Calculated properties

PbCaTi2O6 [P4/mmm, #123] by LDA => calculated band-gap energy 1.92 eV
InAlPAs [Pmm2], +3% biaxial strain in the (001) plane, other dimensions held by GGA-PBEsol => calculated band-gap energy 0.52 eV
GaInAl2N4 [P4/mmm, #123], at a pressure of 8 GPa by PBE+D3 => calculated band-gap energy 1.32 eV
TaNbO5 [Pmn21, #31], biaxial ε∥ = -0.75%, (010) plane by HSE06@PBE => calculated band-gap energy 4.11 eV
lanthanum lutetium oxide (LaLuO3) [Pnma, #62] by GGA-PBEsol => calculated band-gap energy 4.16 eV; vs expt.: optical gap 5.6 eV (perovskite)
WTeO6 [R-3], +2% biaxial strain in the (0001) plane by LDA => calculated band-gap energy 1.40 eV
As2Te3 [C2/m] by TASK => calculated band-gap energy 0.35 eV; vs expt.: band gap 1.0 eV (298 K)
LaY [P-6m2, #187], biaxial ε∥ = +3.6%, (0001) plane by GGA-PBEsol => calculated band-gap energy 0.00 eV; vs expt.: unstrained LaY (phase not stated): band gap 0 eV (a metal, no gap)